formula; case; theory; remark; mean initial-state Al 2p binding-energy shift (relative to the mean line 3 to 5.5 Å from the metal in the amorphous Al2O3) [eV]; lowest initial-state Al 2p binding-energy shift (relative to the mean line 3 to 5.5 Å from the metal in the amorphous Al2O3) [eV]; highest initial-state Al 2p binding-energy shift (relative to the mean line 3 to 5.5 Å from the metal in the amorphous Al2O3) [eV]
a-Al₂O₃ with Mo(110) top and bottom electrodes; model's 4 Al atoms bonded to three O and two Mo in the amorphous Al2O3 in a stack; PBEsol on r2SCAN geometries; "atoms' shifts narrowly missed their lab check; one small model of the interface; the stack has a lower, rebuilt form; the shift's zero is unsure by a few tenths of an eV; the frozen core made Al's shifts 12% off in test molecules"; -0.27; -0.63; 0.19